Computed values

| Compound | System | Functional | Magnetic moment per atom [μB per atom] |
|---|---|---|---|
| A-Gd2O3 | (10-10)-plane biaxial strain: +1.5%, cell clamped out of plane | optB86b-vdW+U+SOC | 2.78 |